First-principles data

We ran DFT (r2SCAN) on Ca3AgIn2 intermetallic in No. 65 and found that its dNN(Ca–Ag) is 3.17 Å and its dNN(Ca–In) is 3.29 Å.